DFT results

| Formula | Space group | Theory | Volume per atom [Å3/atom] |
|---|---|---|---|
| Sn4SiGe5 | Cm | GFN1-xTB (tight binding) | 26.8 |
| AlGa3BSb5 | Imm2 | DFT-PBEsol | 26.4 |
| ZnCdS2 | R3m | AM05 | 21.9 |
| YLaSeS | Cm | r²SCAN+SOC | 24.7 |